DFT results

At the BEEF-vdW level, Ga2TeS (space group P-3m1) (+0.8% uniaxial strain along [1-100]) shows a cell volume per atom of 28.8 Å^3/atom. At the SCAN0 level, Kr (space group Im-3m) (at 2 GPa) shows a calculated lowest direct bandgap of 9.930 eV. In experiments on Kr (solid, Fm-3m) at ambient pressure, the band gap is 11.61 eV. At the PET-OMat-S (machine-learned potential) level, W2S (space group #12) shows a cell volume per atom of 16.9 Å^3/atom. According to TM, Hg3PbS2Se2 (space group #35) has an onset energy of strong light absorption (abs. coeff. 10/μm) of 1.616 eV, a 589 nm reflectivity of 35.54 %, a n(589 nm) of 3.489, an extinction coefficient k at 589 nm of 1.225, a n(193 nm) of 1.728 and an extinction coefficient k at 193 nm of 1.767. At the AM05 level, wurtzite zinc telluride shows a hole conductivity effective mass (directional harmonic mean) of 0.221 m_e. Experimentally, ZnTe (zincblende, F-43m) has a hole mass of 0.65 m_e (300 K). According to LDA, InBiSb2S3Te3 (space group #8) (Cm atomic arrangement with 100% mixed pairs) (remark: doubtful: it includes the strain energy of another functional's geometry) has a total energy with respect to the Pm-ordered phase of -3.212 meV/atom. At the vdW-DF3-opt2 level, GeSi7 (space group #166) (+1.6% (0001) biaxial strain) shows a calculated E_gap of 0.00 eV. At the PBEsol level, MnSnCl6 (space group #149) (cell parameters taken from MgSnCl6) shows a C44 of 20.12 GPa, a maximum spin magnetic moment on a single atom of 4.338 Bohr magnetons, a Poisson's ratio (Voigt–Reuss–Hill average) of 0.281, a polycrystalline P-wave velocity of 4.166 km s⁻¹, a transverse elastic wave velocity in the polycrystal of 2.298 km s⁻¹ and a Debye temperature from elastic constants of 268.7 K. At the PBEsol+SOC level, TiNiCo2 (space group #123) (at 5 gigapascals) shows a total magnetic moment per atom of 0.39 Bohr magnetons per atom. According to r2SCAN+rVV10, Hf4ZrSe8Te2 (space group P3m1) (at 8 GPa) has a density of states N(E) averaged over approximately E_F ± 0.4 eV of 0.175 states/eV per atom. According to PBEsol, Ag2Cu4Pd3Sn3 (space group #156) has a cell volume per atom of 15.5 Å^3/atom. At the PBEsol level, Sr3Rh7Cu2 (space group #166) shows a C33 of 220.2 GPa, a C44 of 52.02 GPa, a Poisson's ratio (Voigt–Reuss–Hill average) of 0.336, a polycrystalline P-wave velocity of 4.757 km s⁻¹, a transverse elastic wave velocity in the polycrystal of 2.364 km s⁻¹ and a Debye temperature from elastic constants of 305.1 K.